* gaseous TaH2, name: tantalum dihydride: ωB97M-V//ωB97X-D3(BJ) (remark: the doublet is spin-contaminated, so the true gap may differ much; a ground state's spin is unsure) change in electronic energy from quartet to doublet 0.12 eV